DFT results

We ran r2SCAN meta-GGA on ordered ZnSe₀.₇₅Te₀.₂₅ in #156 and found that its orientationally averaged effective hole mass (harmonic average) is 0.312 m_0.
When Mg₄Se₇O in #146 is calculated with GGA-PBEsol, the orientationally averaged effective hole mass (harmonic average) is 0.653 m_0, the Hill shear modulus is 18.69 GPa, the polycrystalline Young's modulus (Hill) is 50.34 GPa, the highest zone-center phonon frequency of the computed cell is 487.7 cm^-1, the mixing enthalpy with respect to Pa3̄ MgO₂ and Pa3̄ MgSe₂ is 38.25 meV per atom and the ν (Hill average) is 0.347.
We ran TASK on Hf3S5Se in Cm and found that its orientationally averaged effective hole mass (harmonic average) is 0.885 m_0.
We ran TASK on BaGeTe₂ in #166 (remark: doubtful) and found that its orientationally averaged effective hole mass (harmonic average) is 0.515 m_0.
When Cs₅AuI₄ in #139 is calculated with GGA-PBEsol, the orientationally averaged effective hole mass (harmonic average) is 1.255 m_0, the Hill shear modulus is 4.44 GPa, the polycrystalline Young's modulus (Hill) is 11.58 GPa, the C11 is 15.76 GPa and the C12 is 11.57 GPa.
When MgZnHfO₄ in #8 is calculated with vdW-DF3-opt2, the orientationally averaged effective hole mass (harmonic average) is 1.163 m_0.
When CdSnO₃ in #11 is calculated with GGA-PBEsol (remark: doubtful), the orientationally averaged effective hole mass (harmonic average) is 0.713 m_0.
When CoAsO₄ in #12 is calculated with LDA+U (remark: doubtful), the orientationally averaged effective hole mass (harmonic average) is 2.802 m_0.
When SnGe2Si3N8 in R-3m is calculated with vdW-DF3-opt1, the orientationally averaged effective hole mass (harmonic average) is 1.178 m_0.
We ran r2SCAN+SOC on RaPbSe₂ in #166 (remark: doubtful) and found that its orientationally averaged effective hole mass (harmonic average) is 0.532 m_0.
When ScTiNO₂ in #24 is calculated with r2SCAN meta-GGA, the orientationally averaged effective hole mass (harmonic average) is 0.869 m_0.
When SiTeS in #24 is calculated with DFT-LDA, the orientationally averaged effective hole mass (harmonic average) is 0.727 m_0.
When Sn2PtS6 in P-3m1 is calculated with r2SCAN meta-GGA, the orientationally averaged effective hole mass (harmonic average) is 2.397 m_0.
We ran MVS on K₅AuO₂S in #123 (remark: doubtful) and found that its orientationally averaged effective hole mass (harmonic average) is 2.545 m_0.
When Ti₂SnS₆ in #164 is calculated with mBEEF, the orientationally averaged effective hole mass (harmonic average) is 0.946 m_0.
When NaMg2AlS4 in I-42m is calculated with LMBJ (remark: doubtful), the orientationally averaged effective hole mass (harmonic average) is 2.598 m_0.